First-principles data

formula	space group	functional	result
Pb2AcNaSeS3	Immm	r²SCAN	mean bond length at the Se site for 6-fold coordination 3.043 Å
La6Ge2SeS3	C2	r²SCAN	mean bond length at the Se site for 6-fold coordination 3.079 Å; mean bond length at the S site for 6-fold coordination 3.027 Å
BaSr2CaSeS3	Pm	r²SCAN	mean bond length at the Se site for 6-fold coordination 3.100 Å; mean bond length at the S site for 6-fold coordination 3.055 Å
Sn2Pb2SeSTe2	P2/m	r²SCAN	mean bond length at the Se site for 6-fold coordination 3.050 Å; mean bond length at the S site for 6-fold coordination 3.009 Å